compound	functional	remark	result	experiment
CoGa$_{3}$ (100)/cubic CuI (110) contact	r2SCAN+rVV10 with HSE06 band edges	this method failed a lab check: a barrier's change between two metals on one substrate	Schottky barrier Φ$_{n}$ 1.52 eV; Schottky barrier Φ$_{p}$ 1.03 eV	-
P-3m1 HfTe2(0001) on R3c Ag3AsSe3(11-20)	r2SCAN+rVV10 with HSE06 band edges	this method failed a lab check: a barrier's change between two metals on one substrate	Schottky barrier Φ$_{n}$ 1.32 eV; Schottky barrier Φ$_{p}$ 0.0273 eV	-
W (110) on MgO (001)	r2SCAN+rVV10 with HSE06 band edges	-	Schottky barrier Φ$_{n}$ 3.25 eV	-
Ti (0001)/CsBr (110) contact	r2SCAN+rVV10 with HSE06 band edges	this method failed a lab check: a barrier's change between two metals on one substrate	Schottky barrier Φ$_{n}$ 0.845 eV; Schottky barrier Φ$_{p}$ 4.72 eV	-
Pt (001) on LiF (110)	r2SCAN+rVV10 with HSE06 band edges	-	Schottky barrier Φ$_{n}$ 7.05 eV	-
1L-MoTe$_{2}$ in contact with W (111)	r2SCAN+rVV10 with HSE06 band edges	this method failed a lab check: a barrier's change between two contacts, against spectra	Schottky barrier Φ$_{n}$ 0.605 eV; Schottky barrier Φ$_{p}$ 0.771 eV	-
P42/mnm RuO2(100) on F-43m GaN(110)	r2SCAN+rVV10 with HSE06 band edges	this method failed a lab check: a barrier's change between two metals on one substrate	Schottky barrier Φ$_{n}$ 1.79 eV; Schottky barrier Φ$_{p}$ 1.21 eV	-
Mo (100)/HfSiO$_{4}$ (110) contact, lattice match 3	r2SCAN+rVV10 with HSE06 band edges	this method failed a lab check: a barrier's change between two metals on one substrate	Schottky barrier Φ$_{n}$ 2.25 eV; Schottky barrier Φ$_{p}$ 5.04 eV	-
I4/mcm Ta2Ni(110) on P42/mnm ZnF2(101)	r2SCAN+rVV10 with HSE06 band edges	this method failed a lab check: a barrier's change between two metals on one substrate	Schottky barrier Φ$_{n}$ 1.27 eV; Schottky barrier Φ$_{p}$ 4.88 eV	-
Si (001)/TiSi interface	r2SCAN with HSE06 band edges	-	Schottky barrier Φ$_{n}$ 0.469 eV; Schottky barrier Φ$_{p}$ 0.650 eV	-
Ti$_{2}$GaN (0001)/AlN (0001)B contact, lattice match 3	r2SCAN+rVV10 with HSE06 band edges	this method failed a lab check: a barrier's change between two metals on one substrate	Schottky barrier Φ$_{n}$ 1.04 eV; Schottky barrier Φ$_{p}$ 4.60 eV	-
NdCd (110)/BeTe (110) contact	r2SCAN+rVV10 with HSE06 band edges	this method failed a lab check: a barrier's change between two metals on one substrate; 4f levels left out	Schottky barrier Φ$_{n}$ 1.01 eV; Schottky barrier Φ$_{p}$ 1.38 eV	-
MnIr (112)/SrTiO$_{3}$ (110) contact	r2SCAN+rVV10 with HSE06 band edges	this method failed a lab check: a barrier's change between two metals on one substrate	Schottky barrier Φ$_{n}$ 0.404 eV; Schottky barrier Φ$_{p}$ 2.93 eV	-
Fm-3m VN(100) on Immm Li2PdO2(011)	r2SCAN+rVV10 with HSE06 band edges	this method failed a lab check: a barrier's change between two metals on one substrate	Schottky barrier Φ$_{n}$ 0.714 eV; Schottky barrier Φ$_{p}$ 2.53 eV	-
Pm-3m LaPd3(110) on F-43m ZnS(110)	r2SCAN+rVV10 with HSE06 band edges	this method failed a lab check: a barrier's change between two metals on one substrate	Schottky barrier Φ$_{n}$ 1.50 eV; Schottky barrier Φ$_{p}$ 1.91 eV	-
AlB2-type YSi$_{2}$ (10$\bar{1}$0)/monoclinic ZrO$_{2}$ (111) contact	r2SCAN+rVV10 with HSE06 band edges	this method failed a lab check: a barrier's change between two metals on one substrate	Schottky barrier Φ$_{n}$ 1.16 eV; Schottky barrier Φ$_{p}$ 4.04 eV	-
Pm-3m CoGa(111) on P63/mmc BN(0001)	r2SCAN+rVV10 with HSE06 band edges	this method failed a lab check: a barrier's change between two metals on one substrate	Schottky barrier Φ$_{n}$ 2.32 eV; Schottky barrier Φ$_{p}$ 3.20 eV	-
V (110) on YF$_{3}$ (010)	r2SCAN+rVV10 with HSE06 band edges	-	Schottky barrier Φ$_{n}$ 3.29 eV	-
MnAs (10$\bar{1}$0)/NaCl (100) contact	r2SCAN+rVV10 with HSE06 band edges	this method failed a lab check: a barrier's change between two metals on one substrate	Schottky barrier Φ$_{n}$ 3.76 eV; Schottky barrier Φ$_{p}$ 2.93 eV	-
Fd-3m LiZn(111) on R-3c Ga2O3(0001)	r2SCAN+rVV10 with HSE06 band edges	this method failed a lab check: a barrier's change between two metals on one substrate	Schottky barrier Φ$_{n}$ 1.22 eV; Schottky barrier Φ$_{p}$ 3.41 eV	-
Fm-3m Co2FeAl(100) on P4/nmm LiOH(001)	r2SCAN+rVV10 with HSE06 band edges	this method failed a lab check: a barrier's change between two metals on one substrate	Schottky barrier Φ$_{n}$ 1.91 eV; Schottky barrier Φ$_{p}$ 4.28 eV	-
BeTe (110)/GdSi interface	r2SCAN with HSE06 band edges	this method failed a lab check: a barrier's change between two contacts on one III–V crystal; this method failed a lab check: a barrier's change between two nitrides or other such compounds on Si or Ge; 4f levels left out	Schottky barrier Φ$_{n}$ 1.36 eV; Schottky barrier Φ$_{p}$ 1.05 eV	-
AlSb (110)/Er interface	r2SCAN with HSE06 band edges	this method failed a lab check: a barrier's change between two contacts on one III–V crystal; this method failed a lab check: a barrier's change between two nitrides or other such compounds on Si or Ge; 4f levels left out	Schottky barrier Φ$_{n}$ 0.707 eV; Schottky barrier Φ$_{p}$ 0.864 eV	-
Pm-3n W(110) on Fd-3m Ge(110), fit 2	r2SCAN+rVV10 with HSE06 band edges	this method failed a lab check: a barrier's change between two metals on one substrate	Schottky barrier Φ$_{n}$ 0.601 eV; Schottky barrier Φ$_{p}$ 0.0697 eV	W on Ge: Schottky barrier for electrons = 0.48 eV (300 K, n-type; average where reported values spread)
RuO$_{2}$ (110)/BaSnO$_{3}$ (100) contact	r2SCAN+rVV10 with HSE06 band edges	this method failed a lab check: a barrier's change between two metals on one substrate	Schottky barrier Φ$_{n}$ 0.358 eV; Schottky barrier Φ$_{p}$ 2.23 eV	-
Bi$_{4}$Se$_{3}$ (0001)/SnO$_{2}$ (101) contact	r2SCAN+rVV10 with HSE06 band edges	this method failed a lab check: a barrier's change between two metals on one substrate	Schottky barrier Φ$_{n}$ -0.0400 eV; Schottky barrier Φ$_{p}$ 2.89 eV	-
Pm-3m HfRu(111) on Pn-3m SiC2N4(111)	r2SCAN+rVV10 with HSE06 band edges	this method failed a lab check: a barrier's change between two metals on one substrate	Schottky barrier Φ$_{n}$ 3.00 eV; Schottky barrier Φ$_{p}$ 2.57 eV	-
ScS (100)/cubic ZnS (100) contact, lattice match 2	r2SCAN+rVV10 with HSE06 band edges	this method failed a lab check: a barrier's change between two metals on one substrate	Schottky barrier Φ$_{n}$ 0.537 eV; Schottky barrier Φ$_{p}$ 2.87 eV	-
Cr (110) on LaScO$_{3}$ (001)	r2SCAN+rVV10 with HSE06 band edges	-	Schottky barrier Φ$_{n}$ 1.24 eV	-
TaTe$_{4}$ (110)/NaCl (110) contact, lattice match 2	r2SCAN+rVV10 with HSE06 band edges	this method failed a lab check: a barrier's change between two metals on one substrate	Schottky barrier Φ$_{n}$ 2.99 eV; Schottky barrier Φ$_{p}$ 3.69 eV	-
fcc Co (111)/B (10$\bar{1}$1) contact	r2SCAN+rVV10 with HSE06 band edges	this method failed a lab check: a barrier's change between two metals on one substrate	Schottky barrier Φ$_{n}$ 1.62 eV; Schottky barrier Φ$_{p}$ 0.428 eV	-
Ni(001) on HfO2(210) (polar orthorhombic hafnia structure)	r2SCAN+rVV10 with HSE06 band edges	-	Schottky barrier Φ$_{n}$ 2.66 eV	Ni on HfO2: Schottky barrier for electrons = 3.4 eV (ALD film on (100) Si, internal photoemission)